Simulation summary

formula  space group  method  remark  energy of mixing from Na2AcYS4 and Na2AcYTe4 in the P2/m structure [meV/atom]
monoclinic Na2AcYTe2S2  P2/m, monoclinic  rVV10  doubtful: it includes the strain energy of another functional's geometry  79.61